Simulation summary

Crystal  Case  Method  Remark  Result
polar Pca2₁ phase of Hf0.5Zr0.5O2 with 3.12 cat.% Ba and compensating vacancies on 1.56% of O sites  (001) film, -2% biaxial strain, Zr16Hf15BaO63 SQS cell, homogeneous polarization switching with polar and spacer layers interchanged  DFT-LDA  not checked against measurements  transition-state energy for polarization switching, relative to the initial polar state 71.0 meV per formula unit; energy difference between the reversed and initial states at fixed dopant positions 38.1 meV per formula unit; spontaneous polarization Ps (half the switched charge along c) 57.0 μC/cm2
Sr,Mo-codoped polar orthorhombic HfO2 (Pca2₁) with 6.25% Sr and 6.25% Mo on the cation sites  stress-free boundary conditions, one quasirandom Hf28Sr2Mo2O64 simulation cell, whole-cell polarization switching that swaps polar and spacer layers  r2SCAN+rVV10  not checked against measurements  transition-state energy for polarization switching, relative to the initial polar state 35.5 meV per formula unit; energy difference between the reversed and initial states at fixed dopant positions -6.5 meV per formula unit; spontaneous polarization Ps (half the switched charge along c) 52.6 μC/cm2
polar orthorhombic (Pca21) HfO2 with Ce on 6.25% of the cation sites  (001) epitaxial film, biaxial strain of +1%, alloy modelled by one Hf30Ce2O64 SQS, spatially uniform switching by oxygen transit through the metal planes, via Pbcm  HSE06 on r2SCAN+rVV10 geometries  not checked against measurements  transition-state energy for polarization switching, relative to the initial polar state 201.7 meV per formula unit
indium-doped wurtzite GaN (16.7% of cation sites)  (0001) film, +3% biaxial strain, one Ga40In8N48 SQS, lowest-barrier unconstrained switching path found, 48 f.u.  DFT (PBEsol)  not checked against measurements  transition-state energy for polarization switching, relative to the initial polar state 94.3 meV per formula unit
Sc,Mo-codoped polar orthorhombic HfO2 (Pca2₁) with 12.5% Sc and 6.25% Mo on the cation sites  stress-free, one Hf26Sc4Mo2O64 SQS, most favourable unconstrained ferroelectric reversal path identified in a cell of 32 f.u.  DFT (PBEsol)  not checked against measurements; the saddle is unconfirmed  transition-state energy for polarization switching, relative to the initial polar state 36.0 meV per formula unit
polar orthorhombic (Pca21) Hf0.5Zr0.5O2 with Sc on 3.12% of the cation sites and H on 1.56% of the anion sites  stress-free, one quasi-random Zr16Hf15ScO63H cell, lowest unconstrained path found for polarization reversal in 32 formula units  r2SCAN+rVV10  not checked against measurements  transition-state energy for polarization switching, relative to the initial polar state 53.8 meV per formula unit
Mg/Zr co-substituted wurtzite AlN with cation-site fractions of 16.7% Mg and 16.7% Zr  (0001) film, 0% biaxial strain, one Al32Mg8Zr8N48 SQS, lowest-barrier unconstrained switching path found, 48 f.u.  r2SCAN meta-GGA  not checked against measurements  transition-state energy for polarization switching, relative to the initial polar state 58.7 meV per formula unit
polar Pca21 HfO2 containing 6.25 Y atoms per 100 cation sites and 1.56 compensating vacancies per 100 O sites (dopants successively filling adjacent cation sheets normal to [001])  stress-free Hf30Y2O63 supercell, uniform polarization switching with interchange of the polar and nonpolar layers  DFT (PBEsol)  not checked against measurements; another path to the same state is lower  transition-state energy for polarization switching, relative to the initial polar state 91.8 meV per formula unit
wurtzite AlN with Ca on 8.33% of the cation sites and Ti on 8.33% of the cation sites  (0001) film at -1% biaxial strain, one quasi-random Al40Ca4Ti4N48 cell, uniform polarization reversal through the layered hexagonal structure  r2SCAN meta-GGA  not checked against measurements  transition-state energy for polarization switching, relative to the initial polar state 447.6 meV per formula unit; energy difference between the reversed and initial states at fixed dopant positions 14.9 meV per formula unit; spontaneous polarization Ps (half the switched charge along c) 131.6 μC/cm2
polar Pca2₁ phase of Hf0.5Zr0.5O2 with 6.25 cat.% Mg and compensating vacancies on 3.12% of O sites  (111) epitaxial film, biaxial strain of +2%, alloy modelled by one Hf15Zr15Mg2O62 SQS, spatially uniform switching by oxygen transit through the metal planes, via Pbcm  DFT-LDA  not checked against measurements  transition-state energy for polarization switching, relative to the initial polar state 174.5 meV per formula unit; energy difference between the reversed and initial states at fixed dopant positions 25.8 meV per formula unit; spontaneous polarization Ps (half the switched charge along c) 72.1 μC/cm2
polar Pca2₁ phase of ZrO2 with 6.25 cat.% Ga and compensating vacancies on 1.56% of O sites  (111) film, -1% biaxial strain, one Zr30Ga2O63 SQS, lowest-barrier unconstrained switching path found, 32 f.u.  DFT-LDA  not checked against measurements; the polar phase is strongly distorted  transition-state energy for polarization switching, relative to the initial polar state 20.8 meV per formula unit
Ba,W-codoped polar orthorhombic Hf0.5Zr0.5O2 (Pca2₁) with 3.12% Ba and 3.12% W on the cation sites  stress-free, one Hf15Zr15BaWO64 SQS, most favourable unconstrained ferroelectric reversal path identified in a cell of 32 f.u.  DFT (PBEsol)  not checked against measurements  transition-state energy for polarization switching, relative to the initial polar state 30.0 meV per formula unit